Computed values

[r2SCAN+rVV10] tetragonal ZnBe₂MoN₄ (I4̄): total magnetic moment per atom = 0.00 Bohr magnetons per atom
[DFT (PBE)] orthorhombic Cs₅GdTeSe₃ (Pmn2₁): total magnetic moment per atom = 0.70 Bohr magnetons per atom
[DFT (PBE)] cubic ErRh₂Cd (Fm3̄m) (remark: 4f moments left out): total magnetic moment per atom = 0.00 Bohr magnetons per atom
[DFT (r2SCAN)] Mn2Co3Ge (Immm): total magnetic moment per atom = 1.50 Bohr magnetons per atom
[r2SCAN+U] tetragonal LiMgFeF₆ (P4₂nm) (remark: the magnetic order is undecided): total magnetic moment per atom = 0.56 Bohr magnetons per atom
[r2SCAN+U] tetragonal Sr₃Bi₂Fe₂O₉ (I4/mmm): total magnetic moment per atom = 0.00 Bohr magnetons per atom
[r2SCAN+D4] Ga3SiCl6 (R3): total magnetic moment per atom = 0.00 Bohr magnetons per atom
[DFT (PBE)] rhombohedral hafnium oxysulfide (R3m): total magnetic moment per atom = 0.00 Bohr magnetons per atom
[DFT (r2SCAN)] tetragonal BaCrS₂ (P4/nmm): total magnetic moment per atom = 0.00 Bohr magnetons per atom
[r2SCAN+rVV10] RbAgS (P-6m2): total magnetic moment per atom = 0.00 Bohr magnetons per atom
[rev-vdW-DF2] orthorhombic monofluorosilane (Cmc2₁): total magnetic moment per atom = 0.00 Bohr magnetons per atom
[r2SCAN+rVV10] tetragonal CCOC (I4/mmm): total magnetic moment per atom = 0.00 Bohr magnetons per atom